Simulation summary

Li2CdCl2Br2 in Cmmm, using the Li2MgCl2Br2 cell parameters
functional: r2SCAN
εs: 13.9

IrAl5 in Pmmm, (010) in-plane biaxial strain of +0.8%
functional: HSE06
remark: without LO-TO splitting
highest optical phonon frequency at Γ: 404 cm⁻¹

Zn3Cu in I4/mmm
functional: PET-MAD-S 1.6 (machine-learned potential)
remark: without LO-TO splitting
highest optical phonon frequency at Γ: 210 cm⁻¹

Ag2FePbS4 in Fmm2
functional: TM
DOS near EF (about ±0.4 eV): 0.446 states/eV per atom
maximum spin magnetic moment on a single atom: 2.864 μ_B